TASK gives V_Ga near the interface of an Al2O3 layer on the As-terminated In0.5Ga0.5As(001) surface (5.4 Å deep in In0.5Ga0.5As, measured from interface 1 (upper As-terminated (001) face of In0.5Ga0.5As against Al2O3), 4 As neighbours) (remark: one site in one model; a metastable level in HSE06; the defect moves or rebonds away from this site; not converged with the cell's size; the same calculation in HSE06 missed its lab check) a trap energy E_T − E_V for the +1/0 transition, with respect to the In0.5Ga0.5As valence band of 0.80 eV and a trap energy E_T − E_V for the 0/-1 transition, with respect to the In0.5Ga0.5As valence band of 0.23 eV.